DFT results

| Formula | Space group | Method | Remark | ΔE_mix vs. Pm Pt₄S₃Se₃Te₂ and Pm Sn₄S₃Se₃Te₂ [meV atom⁻¹] |
|---|---|---|---|---|
| SnPt3S3Se3Te2 | Pm | PBE | doubtful: it includes the strain energy of another functional's geometry | -2.468 |